Simulation summary

Q: What does r2SCAN give for an ordered alloy formed by replacing 1 out of every 16 W atoms with Sc in W (tungsten) (No. 229) (neutral W$_{15}$Sc supercell, space group Pm-3m, uniaxial tension along [100], transverse stresses relaxed)?
A: The spacing of the W-W neighbours stretched most by the load at 12.5% strain in tension is 3.664 Å, the spacing of the W-W neighbours stretched most by the load at 15% strain in tension is 3.768 Å, the spacing of the W-W neighbours stretched most by the load at 17.5% strain in tension is 3.878 Å and the spacing of the W-W neighbours stretched most by the load at 20% strain in tension is 4.002 Å.